DFT results

[WC] ZnMgSe2 in P3m1, neutral vacant Se site (VSe) (next to 3 Mg and 1 Zn), pure-element reservoirs, 36-atom supercell (remark: doubtful: it includes the strain energy of another functional's geometry): defect formation energy = 3.69 eV
[MACE-MPA-0 (machine-learned potential)] CoFe in R-3m, neutral Fe-on-Co antisite, 32-atom cell, Fe-rich: defect formation energy = 0.25 eV
[DFT-PBE] ZnMgSSe in P3m1, neutral vacant Se site (VSe) (next to 4 Mg), pure-element reservoirs, 48-atom supercell: defect formation energy = 3.67 eV
[DFT-PBEsol] GeSi5C5Sn in P3m1, neutral vacant Si site (VSi) (site 4 of 5), pure-element reservoirs, 36-atom supercell: defect formation energy = 6.63 eV
[DFT-PBE] AlIn3P3Sb in Amm2, neutral In antisite on the Sb site (InSb), pure-element reservoirs, 32-atom supercell: defect formation energy = 1.97 eV
[DFT-PBE] CaCuF4 in I4/mcm, neutral Cu vacancy, 24-atom cell, from the pure elements (remark: doubtful): defect formation energy = 4.93 eV
[DFT-PBE] Pt3LaSi in Pm, neutral vacant Si site (VSi), pure-element reservoirs, 30-atom supercell (remark: doubtful: it includes the strain energy of another functional's geometry): defect formation energy = 2.25 eV
[PET-MAD-S 1.6 (machine-learned potential)] SrSi2 in P4332, neutral Si vacancy, 24-atom cell, Si-rich: defect formation energy = 0.62 eV
[DFT-PBE] GeSi3 in Amm2, neutral native Ge interstitial (Ge_i), biaxially strained by +0.75% in the (11-20) plane, supercell of 32 atoms, germanium-rich (remark: doubtful: it includes the strain energy of another functional's geometry): defect formation energy = 3.25 eV
[optB88-vdW] Ta2NbSi6 in C222, neutral Si-on-Ta antisite, 36-atom cell, from the pure elements (remark: doubtful: it includes the strain energy of another functional's geometry): defect formation energy = 4.50 eV
[MACE-MPA-0 (machine-learned potential)] lanthanum aluminum germanide in I41md, neutral Ge antisite on the Al site (GeAl), pure-element reservoirs, 30-atom supercell: defect formation energy = 0.06 eV
[PET-MAD-S 1.6 (machine-learned potential)] rock-salt ScN in Fm-3m, neutral N vacancy, 32-atom cell, N-rich: defect formation energy = 4.47 eV
[PET-OMat-S (machine-learned potential)] BiSbSeTe2, neutral vacant Sb site (VSb) in a sheet, pure-element reservoirs, 20-atom supercell (remark: doubtful: the cell, or its vacuum, may be too small for this result): defect formation energy = 1.46 eV
[SevenNet-0+D3(BJ) (machine-learned potential)] w-boron nitride in P63mc, neutral H interstitial defect (H_i), 36-atom supercell, B-rich conditions: defect formation energy = 1.41 eV
[PET-OMat-S+D3(BJ) (machine-learned potential)] AlGaInAs3 in P1, neutral Al antisite on the Ga site (AlGa) (site 2 of 2), pure-element reservoirs, 24-atom supercell: defect formation energy = -0.25 eV
[SevenNet-l3i5 (machine-learned potential)] zinc blende zirconium carbide in F-43m, neutral vacant Zr site (VZr), 32-atom supercell, C-rich conditions: defect formation energy = 6.44 eV